First-principles data

r2SCAN+rVV10 run on Tl₂In₂Se₃ [P2₁/c, no. 14], (1 0 1) surface (remark: perhaps lowered by a distortion) finished: surface energy = 0.5 J/m²
r²SCAN run on SrV3In5 [P-1] finished: density = 6.27 g/cm³, energy above competing phases = 54 meV/atom, cohesive energy = 3.29 eV/atom, states at Fermi level = 0.49 per eV per atom
r²SCAN run on CuPt₂ScO₆ [P1̄, no. 2] finished: density = 8.85 g/cm³, energy above competing phases = 19 meV/atom, cohesive energy = 5.10 eV/atom
r2SCAN+rVV10 run on Zr₃NbFe₈ [P4̄m2, no. 115] finished: energy of formation = -0.1 eV per atom
HSE run on CsFeMoO₅ [P3₁21, no. 152] finished: calculated band gap = 4.2 eV
HSE run on Fe₂TaAl [Cm, no. 8] finished: calculated band gap = 0.0 eV
r²SCAN run on TiNb2O3 [P4/mmm] finished: calculated band gap = 0.0 eV
r²SCAN run on CaRuO₅ [P6₃/mmc, no. 194] finished: density = 3.55 g/cm³, energy above competing phases = 237 meV/atom, cohesive energy = 4.55 eV/atom
r2SCAN+U run on Ba3Fe6O6(AsO3)2(AsO4)2 [P-1] finished: net moment per magnetic atom with spins free to turn = 0.00 μB
r²SCAN run on Sb2SiS6 [Fdd2] finished: volume = 28 Å³ per atom
r2SCAN+rVV10 run on GeSi₂Te₅ [Cmcm, no. 63] finished: energy of formation = 0.0 eV per atom
r²SCAN run on CuTiTaO₅ [P2₁/c, no. 14] finished: energy of formation = -2.7 eV per atom
r²SCAN run on MnFe2CoPt4 [P4/mmm] finished: magnetisation μ0M in r2SCAN = 0.56 T, self-consistent anisotropy field in r2SCAN = -18.4 T, self-consistent bound on the energy product in r2SCAN = 0 kJ/m³, self-consistent magnetic hardness κ in r2SCAN = 0.00
r²SCAN run on V₃Cu₄ [I4/mmm, no. 139] finished: density = 7.73 g/cm³, cohesive energy = 4.20 eV/atom, states at Fermi level = 0.511 per eV per atom
r2SCAN+rVV10 run on MgAu₂S₂ [I4/mmm, no. 139] finished: net moment = 0.0 μB per atom
r²SCAN run on YPdRuO₅ [P2₁/m, no. 11] finished: volume = 13 Å³ per atom